DFT results

Ge3Sn3C2 [R3m]
functional: LDA
volume: 19.0 Å³/atom

tetragonal Al$_{4}$Ni$_{5}$Ta [P4/mmm, #123]
functional: AM05
volume: 12.1 Å³/atom